First-principles data

We ran PBEsol on Ge2BiSb3Te8 (Cm) (+1.5% uniaxial strain along [010]) and found that its energy relative to the unstrained cell is 1.050 meV/atom and its uniaxial stress, positive in tension is 0.764 GPa.